DFT results

DFT-PBE predicts that CdHgSSe (space group P2221) (1 + 1 superlattice) has a theoretical density of 6.198 g cm⁻³, a nearest-neighbor distance averaged over all atoms of 2.616 Å, a unit-cell parameter a of 6.089 Å, a b-axis lattice constant of 6.120 Å, a cell parameter along the c axis of 6.097 Å and a mean interatomic distance between cadmium and its 4 nearest neighbouring atoms of 2.630 Å. DFT-PBEsol gives CoNiCu (space group #156) a density of states within about 0.4 eV of the Fermi energy of 1.068 states/eV per atom, a spin polarization around the Fermi energy of -62.44 % and a largest atomic spin magnetic moment of 1.583 μ_B. DFT-PBE gives infinite-layer CaFeO2 (space group #123) a net magnetization of 0.71 μB per atom. rVV10 gives a sheet of PbSe (two layers, parallel, Pb over a hollow) (remark: doubtful: the gap is so narrow that the bands may be crossed or inverted) a calculated minimum vertical band gap of 0.453 eV. DFT-PBEsol gives Zr2CN (space group P-3m1) (1 + 1 superlattice) a theoretical density of 7.036 g cm⁻³, a nearest-neighbor distance averaged over all atoms of 2.305 Å, a unit-cell parameter a of 3.211 Å, a cell parameter along the c axis of 5.510 Å, a mean interatomic distance between nitrogen and its 6 nearest neighbouring atoms of 2.319 Å and a mean interatomic distance between carbon and its 6 nearest neighbouring atoms of 2.301 Å. PBE+D3(BJ) gives a two-dimensional crystal of PtSSe (two layers, turned 180°, Se over Pt) (remark: doubtful) a valence band maximum below the vacuum level of 6.00 eV. DFT-PBEsol gives a two-dimensional crystal of GeBi2SeTe3 (remark: doubtful) a conduction band minimum below the vacuum level of 3.96 eV. SevenNet-l3i5 (machine-learned potential) gives Sc2TaNbRu4 (space group #129) (2 + 2 superlattice) a bulk modulus K of 197 GPa.